| crystal | symmetry | system | expt. | theory | remark | calculated band-gap energy [eV] |
|---|---|---|---|---|---|---|
| AlBN2 | P3m1, trigonal | - | - | HSE06@PBE | - | 5.55 |
| MgO2Zn | R3m, rhombohedral | - | Mg0.5Zn0.5O (alloy): band gap 4.5 eV (film, metastable solid solution) | DFT-PBEsol | - | 1.55 |
| Se6Sn2Ti | - | nanosheet | - | DFT-HSE06 | doubtful: the result may owe much to the strain of another method's geometry | 0.36 |
| Mn2Ta Laves phase | - | +1.6% (0001) biaxial strain | - | DFT-r2SCAN | - | 0.00 |
| 1T-HfS2 | P-3m1, trigonal | +1.5% (0001) biaxial strain | HfS2 (P-3m1): band gap 1.96 eV (n-type) | GW (G0W0 from PBE) | - | 1.93 |
| TaNbW2O8 | Pm | +2% uniaxial strain along [001] | - | DFT-PBEsol | - | 0.00 |
| CdGeLu | P63mc, hexagonal | - | - | AM05 | doubtful | 0.00 |
| cubic O3SrTi | Pm-3m, cubic | under biaxial strain of -3.6% in the (110) plane, other dimensions fixed | unstrained O3SrTi (cubic perovskite, Pm-3m): band gap 3.2 eV | HSEsol | - | 3.20 |
| MgS | P63mc, hexagonal | - | - | DFT-HSE06 | - | 4.56 |
| ClLi4N | R-3m, rhombohedral | -3% (0001) biaxial strain | - | DFT-PBE | - | 1.91 |
| MoTeSe | R3m | +3% biaxial strain in the (0001) plane | - | GW (G0W0 from PBE) | - | 0.72 |
| HfPtSe4 | C2/m, monoclinic | -1% (100) biaxial strain | - | HSEsol | - | 0.43 |